{"compound": "monoclinic zirconium(IV) oxide", "system": "defect pair of Sc replacing Zr and Nb replacing Zr, charge -1, spin 1/2, about C1 symmetry, nucleus: Zr with 7 O at 2.04 to 2.29 Å, 3.41 Å from the atom with the most spin", "method": "DD-PBE0 on HSE06 geometries", "remark": "hardly checked against measurements for such a metal; the isotropic part is numerically unsure by about 3 MHz; the isotropic part lacks core polarization", "⁹¹Zr isotropic hyperfine coupling constant [MHz]": -14.7}
{"compound": "ordered Hf0.5Zr0.5O2", "space_group": "No. 7", "system": "defect pair of Sr replacing Hf and La replacing Zr, polar orthorhombic phase, Hf and Zr in alternate (001) planes, charge 0, spin 1/2, about C1 symmetry, nucleus: Zr with 7 O at 2.11 to 2.19 Å, 2.14 Å from the atom with the most spin", "method": "HSE06", "remark": "the defect's images may have set the spin's place; the isotropic part is numerically unsure by about 3 MHz; the isotropic part lacks core polarization", "⁹¹Zr isotropic hyperfine coupling constant [MHz]": 8.95}